- AlI3 adsorbed on Al/Ni-terminated NiAl(110) precovered with 3.0 Me-amd per nm², 1.64 nm² cell, Me-amd: N,N'-dimethylacetamidinate: rev-vdW-DF2 (remark: a pose with a barely broken bond is lower; an adsorbed state may be short-lived; it may split as it lands) longest Al-I bond length within the adsorbate 2.54 Å